Computed values

When a rhombohedral C2 Gd1 K1 O6(10-14) slab (R-3) is calculated with r2SCAN, the surface formation energy is 0.38 J/m^2.
We ran r2SCAN on a tetragonal Ge3 Hf4 Mo1(210) slab (I4/mcm) and found that its surface formation energy is 2.11 J/m^2.
When an orthorhombic B3 Hf1 W2(041) slab (Cmcm) is calculated with r2SCAN, the surface formation energy is 3.26 J/m^2.
When a monoclinic Bi3 Cl1 I1 Li1 O3 S1(115) slab (P21/m) is calculated with r2SCAN+rVV10, the surface formation energy is 0.52 J/m^2.